Calculated properties

According to HSE06 hybrid DFT, elpasolite Cs2KGaF6 (with the lattice vectors of Rb2KGaF6) has a mean distance to the nearest neighbour of 2.218 Å and a mean distance from the Cs site to its 12 nearest neighbours of 3.158 Å.
According to DFT (PBEsol), KSePS (space group Cc) (on the lattice of KSeAsS) has a mean distance to the nearest neighbour of 2.384 Å and a mean distance from the P site to its first shell of neighbours of 2.049 Å.
According to r2SCAN meta-GGA, RhPtZnCd (space group Pmmm) (on the lattice of RhPtZnIn) has a mean distance to the nearest neighbour of 2.720 Å and a mean distance from the Cd site to its 12 nearest neighbours of 2.811 Å.
According to r²SCAN+rVV10, InScSeTe2 (space group R-3m) (on the lattice of BiScSeTe2) has a mean distance to the nearest neighbour of 2.861 Å and a mean distance from the In site to its 6 nearest neighbours of 2.940 Å.
At the r2SCAN meta-GGA level, Ba3Sr4O7 (space group #71) ([001] axis strained by -3.6%, remaining dimensions unchanged) shows a mean distance to the nearest neighbour of 2.574 Å, a shortest distance from Sr to its first shell of neighbours of 2.487 Å and a longest distance from Sr to its first shell of neighbours of 2.677 Å.
At the r2SCAN meta-GGA level, LuHfSbO6 (space group #149) (with the lattice vectors of LaHfSbO6) shows a mean distance to the nearest neighbour of 2.081 Å and a mean distance from the Lu site to its 6 nearest neighbours of 2.396 Å.
According to r2SCAN meta-GGA, Al6P2AsSb3 (space group #156) ((11-20) plane strained biaxially by +3%, remaining dimensions unchanged) has a mean distance to the nearest neighbour of 2.535 Å, a shortest distance from As to its first shell of neighbours of 2.534 Å and a longest distance from As to its first shell of neighbours of 2.572 Å.
At the DFT (PBEsol) level, NbV3Pd8 (space group #12) (with the lattice vectors of Ta3NbPd8) (remark: doubtful) shows a mean distance to the nearest neighbour of 2.720 Å and a mean distance from the V site to its 12 nearest neighbours of 2.773 Å.
According to r2SCAN meta-GGA, WC-type TaC (+1.12% shear deformation between [11-20] and [1-100]) has a mean distance to the nearest neighbour of 2.264 Å, a shortest distance from C to its first shell of neighbours of 2.264 Å and a longest distance from C to its first shell of neighbours of 2.271 Å.
At the r2SCAN meta-GGA level, V4InSiC2 (space group #187) (with the lattice vectors of V4InGaC2) shows a mean distance to the nearest neighbour of 2.216 Å and a mean distance from the Si site to its 12 nearest neighbours of 2.776 Å.
According to r2SCAN meta-GGA, TiAg3S4 (space group #215) (with the lattice vectors of TiAg3Se4) has a mean distance to the nearest neighbour of 2.399 Å and a mean distance from the S site to its 4 nearest neighbours of 2.509 Å.
According to HSE06 hybrid DFT, Cu2Al2SeS3 (space group C2) (+2% uniaxial strain along [010], other dimensions held) has a mean distance to the nearest neighbour of 2.309 Å, a shortest distance from Se to its first shell of neighbours of 2.390 Å and a longest distance from Se to its first shell of neighbours of 2.475 Å.
According to r2SCAN meta-GGA, zinc-blende BP ([110] axis strained by +2%, remaining dimensions unchanged) has a mean distance to the nearest neighbour of 1.968 Å, a shortest distance from B to its first shell of neighbours of 1.968 Å and a longest distance from B to its first shell of neighbours of 1.987 Å.
At the r2SCAN meta-GGA level, TiNi4Al5 (space group #123) (with the lattice vectors of CoNi4Al5) shows a mean distance to the nearest neighbour of 2.449 Å and a mean distance from the Ti site to its 8 nearest neighbours of 2.701 Å.
According to DFT (PBEsol), AgMnO2 (space group #13) (with the lattice vectors of NaMnO2) has a mean distance to the nearest neighbour of 1.991 Å and a mean distance from the Ag site to its 6 nearest neighbours of 2.411 Å.
According to DFT (PBEsol), Zn2As2O7 (space group #12) (remark: doubtful) has a mean distance to the nearest neighbour of 1.754 Å, a lattice constant a of 6.568 Å, a lattice constant b of 8.497 Å and a β of the conventional cell of 103.6 °.